Calculated properties

Ge_As in tetragonal As₂O₅ was studied in r2SCAN, against HSE06's band edges, where its trap depth of the deepest defect level, relative to the nearest band edge equals 1.56 eV and its dopant acceptor ionization energy EA − EV equals 1.56 eV. Feᵢ in rutile TiO₂ was studied in r2SCAN, against HSE06's band edges, where its trap depth of the deepest defect level, relative to the nearest band edge equals 1.59 eV. Within r2SCAN, against HSE06's band edges, Cuᵢ in orthorhombic ZnGeN₂ is found to have a trap depth of the deepest defect level, relative to the nearest band edge of 0.34 eV. Within r2SCAN, against HSE06's band edges, B_Si in 10H-SiC [P3m1, No. 156] is found to have a trap depth of the deepest defect level, relative to the nearest band edge of 0.67 eV and an acceptor level above the VBM of 0.67 eV. Within r2SCAN+rVV10, against HSE06's band edges, Gaᵢ in Ag₂InGaTe₂Se₂ [C2, No. 5] is found to have a trap depth of the deepest defect level, relative to the nearest band edge of 0.09 eV. Within r2SCAN+rVV10, against HSE06's band edges, Be_B in C₆H₄B₂N₂SeCl₆ [C2/c, No. 15] is found to have a trap depth of the deepest defect level, relative to the nearest band edge of 0.94 eV, a donor energy level below the bottom of the conduction band of 2.32 eV and a dopant acceptor ionization energy EA − EV of 0.94 eV. Within r2SCAN, against HSE06's band edges, Mnᵢ in α-PbO2-type SnO₂ is found to have a trap depth of the deepest defect level, relative to the nearest band edge of 1.34 eV. Within a hydrogen-like model (on r2SCAN+rVV10's band mass), Be_Ga in InGa₇Sb₈ [F4̄3m, No. 216] (remark: a hydrogen-like estimate) is found to have a trap depth of the deepest defect level, relative to the nearest band edge of 0.02 eV and a Be acceptor level above the valence band maximum of 0.02 eV.